Q: What does MACE-MPA-0 (machine-learned potential) give for Ir4N in Pm-3m?
A: The atomic volume is 12.8 Å³ per atom.

Q: What does mBEEF give for BaPd2S4 in P21/m (remark: doubtful: it includes the strain energy of another functional's geometry)?
A: The E_form is -1.00 eV atom⁻¹.

Q: What does MACE-MPA-0 (machine-learned potential) give for ZrCuAl in #74?
A: The arithmetic mean of the Voigt and Reuss shear moduli is 65.03 GPa, the polycrystalline Young's modulus (Hill) is 167.3 GPa, the ν_H is 0.286, the speed of sound (longitudinal, polycrystalline) is 5.932 km s⁻¹, the transverse sound velocity v_t of the polycrystalline aggregate is 3.245 km s⁻¹ and the Θ_D (elastic) is 424.9 K.

Q: What does HSE06 give for Cu2Ni3Sn2 in #8 (+3% shear, axes [100] and [010])?
A: The calculated bandgap energy is 0.00 eV.